{"compound": "breaking of the Si-O bond in a cluster model of SiO2, Si(OSiH3)F2-OSiH3, on reaction with H3PO4 in the aqueous phase", "system": "6 further explicit waters, etchant at 1 mol/L, associative path", "method": "ωB97M-V/SMD//B3LYP-D4", "remark": "this method missed its lab check", "electronic energy of the post-reaction complex with respect to the separated reactants [kJ/mol]": -30.4}
{"compound": "H3O⁺-assisted cleavage of the Zr–O bond by HF in water for the Zr(OH)F2-OZr(OH)3 cluster model of ZrO2", "system": "3 further explicit waters, etchant at 1 mol/L, its parts already together, a path on which the metal first binds the new group", "method": "ωB97M-V/SMD//B3LYP-D4", "remark": "this method missed its lab check; includes the metal's uptake of water; the metal may hold too few waters; forms with a further bridge, which can be much lower, were left out", "electronic energy of the post-reaction complex with respect to the separated reactants [kJ/mol]": -231.8}
{"compound": "the aqueous cleavage of the Mo-O bond of MoO2(OH)-OMoO2OH (a cluster model of MoO3) by H2SO4", "system": "3 further explicit waters, etchant at 1 mol/L, its parts already together, a path on which the metal first binds the new group", "method": "ωB97M-V/SMD//B3LYP-D4", "remark": "this method missed its lab check; includes the metal's uptake of water; the metal may hold too few waters; forms with a further bridge, which can be much lower, were left out", "electronic energy of the post-reaction complex with respect to the separated reactants [kJ/mol]": -63.4}
{"compound": "reaction GeH2(GeH3)-GeH3 + OH⁻ (Ge-Ge cleavage, aqueous, Ge cluster model)", "system": "no further explicit waters, etchant at 1 mol/L, associative path", "method": "ωB97M-V/SMD//B3LYP-D4", "remark": "this method missed its lab check; with so few waters the separated reactants lie too high, so the etchant seems too reactive", "electronic energy of the post-reaction complex with respect to the separated reactants [kJ/mol]": 4.5}
{"compound": "Si-O bond cleavage of cluster Si(CF3)(OH)2-OSiH3 (modelling a low-k film or a silane monolayer) by aqueous HF with H3O⁺", "system": "3 further explicit waters, etchant at 1 mol/L, its parts already together, associative path", "method": "ωB97M-V/SMD//B3LYP-D4", "remark": "this method missed its lab check", "electronic energy of the post-reaction complex with respect to the separated reactants [kJ/mol]": -54.5}